Calculated properties

According to r²SCAN, Y2Ni2Zn3 [C2/m] has a states at the Fermi level of 0.49 per eV per atom. According to r2SCAN+rVV10, MnInSn2Se4 [P2/m] has a states at the Fermi level of 0.24 per eV per atom. At the r²SCAN level, TaNbMnRu [P4mm] shows a states at the Fermi level of 0.44 per eV per atom. According to r²SCAN, Sc2ZrZn3 [P-3m1] has a states at the Fermi level of 0.65 per eV per atom. At the r²SCAN level, Rh3Pt2Ga3 [Immm] shows a states at the Fermi level of 0.62 per eV per atom. At the r²SCAN level, NiAs-type CrTe shows a states at the Fermi level of 0.38 per eV per atom. According to r²SCAN, Sc12Cr5C15 [P-62m] has a states at the Fermi level of 0.26 per eV per atom. According to r²SCAN, SrIr2Sn2 [P4/nmm] has a states at the Fermi level of 0.47 per eV per atom. According to r²SCAN, HfRh6Ga5 [Cmmm] has a states at the Fermi level of 0.27 per eV per atom. At the r2SCAN+rVV10 level, LaMg2Bi2 [Cmcm] shows a states at the Fermi level of 0.29 per eV per atom. At the r²SCAN level, Y3Ni2In4 [P-6] shows a states at the Fermi level of 0.34 per eV per atom. According to r²SCAN, LaRuZn [P-62m] has a states at the Fermi level of 0.62 per eV per atom. According to r²SCAN, Y2Ru3Ga5 [Ibam] has a states at the Fermi level of 0.57 per eV per atom. According to r²SCAN, Ti2RhPt [P4/mmm] has a states at the Fermi level of 0.72 per eV per atom. At the r²SCAN level, Pd6Cu2Ag [P-6m2] shows a states at the Fermi level of 1.02 per eV per atom. At the r²SCAN level, Ti2Ni3Zn [P-3m1] shows a states at the Fermi level of 0.76 per eV per atom. According to r²SCAN, BaMgPd [Pnma] has a states at the Fermi level of 0.42 per eV per atom. According to r²SCAN, Sr4PdIn3 [Pmm2] has a states at the Fermi level of 0.54 per eV per atom. According to r²SCAN, CaAuIn6 [P4/mmm] has a states at the Fermi level of 0.29 per eV per atom. According to r²SCAN, Zr4Ni2H9 [P-1] has a states at the Fermi level of 0.30 per eV per atom. According to r²SCAN, ScZr3Al8 [R3m] has a states at the Fermi level of 0.42 per eV per atom. According to r²SCAN, Ca8Pd2Al [C2/m] has a states at the Fermi level of 0.59 per eV per atom. At the r²SCAN level, V3MnRu2 [P4/mmm] shows a states at the Fermi level of 0.85 per eV per atom. According to r²SCAN, Ta6Mo5Pd [Immm] has a states at the Fermi level of 0.44 per eV per atom. According to r²SCAN, LaMn2As2 [I4/mmm] has a states at the Fermi level of 0.41 per eV per atom. At the r²SCAN level, SrPdN [P4_2/mmc] shows a states at the Fermi level of 0.40 per eV per atom. According to r²SCAN, Mg3Au4Ga2 [C2/m] has a states at the Fermi level of 0.27 per eV per atom. At the r²SCAN level, AgBi3O6 [Cmc2_1] shows a states at the Fermi level of 0.17 per eV per atom. At the r²SCAN level, ZrTi2 [Cmcm] shows a states at the Fermi level of 1.13 per eV per atom. According to r²SCAN, La3NiPt2ZnSn2 [Amm2] has a states at the Fermi level of 0.64 per eV per atom. According to r²SCAN, Hf2PdGa [P4/mmm] has a states at the Fermi level of 0.62 per eV per atom. At the r²SCAN level, V4ZnInC2 [P-6m2] shows a states at the Fermi level of 0.46 per eV per atom.